Calculated properties

compound & symmetry & method & electron occupation of the 6s subshell per bismuth atom & centre of gravity of the occupied Bi 6s states with respect to the top of the valence band [eV] & electron occupation of the 6p subshell per bismuth atom & centre of gravity of the occupied Bi 6p states with respect to the top of the valence band [eV] & electron occupation of the 3p subshell per sulfur atom & centre of gravity of the occupied S 3p states with respect to the top of the valence band [eV] \\
\hline
Bi2(SO4)3 & C2/c & r²SCAN & 1.9 & -7.87 & 1.1 & -5.28 & 1.2 & -6.10 \\